| Formula | Symmetry | System | lab value | Method | Result |
|---|---|---|---|---|---|
| CoHf$_{24}$Ta$_{24}$N$_{24}$ | Fmm2 | non-spin-polarized | - | r²SCAN | density 14.58 g/cm³; cohesive energy 7.49 eV/atom; states at Fermi level 0.502 per eV per atom |
| Al$_5$Se$_8$ | F$\bar{4}$3m | - | - | r²SCAN+rVV10 | density 4.53 g/cm³; energy above competing phases 68 meV/atom; cohesive energy 3.99 eV/atom; states at Fermi level 0.59 per eV per atom |
| 2H-tungsten diselenide | P6$_3$/mmc | - | density 9.2 g/cm³ | vdW-DF-cx | density 9.38 g/cm³; energy above competing phases -564 meV/atom |
| RhAl$_{15}$Bi$_8$As$_8$ | C2 | - | - | r²SCANh | density 5.42 g/cm³; energy above competing phases 172 meV/atom |
| HeTi$_6$Cr$_6$As$_6$ | Amm2 | non-spin-polarized | - | r²SCAN | density 6.75 g/cm³; cohesive energy 3.84 eV/atom; states at Fermi level 0.494 per eV per atom |
| NbBe | Pm$\bar{3}$m | - | - | r²SCAN+rVV10 | density 6.32 g/cm³; energy above competing phases 246 meV/atom; cohesive energy 5.26 eV/atom; states at Fermi level 0.72 per eV per atom |
| La$_2$AuIn$_3$ | Pmm2 | - | - | r²SCAN+rVV10 | density 8.45 g/cm³; energy above competing phases 29 meV/atom; cohesive energy 4.11 eV/atom; states at Fermi level 0.63 per eV per atom |
| BaSr2MgSi2O8 | P-3m1 | - | - | r²SCAN+rVV10 | density 4.77 g/cm³; energy above competing phases -24 meV/atom; cohesive energy 6.20 eV/atom |
| HgCo15(CO3)16 | R-3 | - | - | r²SCAN+U | density 4.45 g/cm³; energy above competing phases 5 meV/atom |
| CdZnTe2 | I-42d | - | - | r²SCAN+rVV10 | density 5.77 g/cm³; energy above competing phases 4 meV/atom; cohesive energy 2.53 eV/atom |
| Ti$_2$TaTl | P4/mmm | - | - | r²SCAN | density 10.76 g/cm³; energy above competing phases 15 meV/atom; cohesive energy 4.89 eV/atom; states at Fermi level 0.74 per eV per atom |
| HoBi3Si6O18 | P3 | no spin | - | r²SCANh | density 5.51 g/cm³ |
| PaNi4Pt | F-43m | - | - | r²SCAN | density 13.50 g/cm³; energy above competing phases -58 meV/atom; cohesive energy 5.65 eV/atom; states at Fermi level 0.59 per eV per atom |
| Ca4Ag3In | R-3m | - | - | r²SCAN | density 4.81 g/cm³; energy above competing phases 16 meV/atom; cohesive energy 2.78 eV/atom; states at Fermi level 0.44 per eV per atom |
| Sc6SiS4 | C2/m | - | - | r²SCAN | density 3.33 g/cm³; energy above competing phases 47 meV/atom; cohesive energy 5.39 eV/atom; states at Fermi level 0.48 per eV per atom |
| PbPo$_2$ | I4/mcm | - | - | r²SCAN+rVV10 | density 9.75 g/cm³; energy above competing phases 66 meV/atom; cohesive energy 2.83 eV/atom; states at Fermi level 0.19 per eV per atom |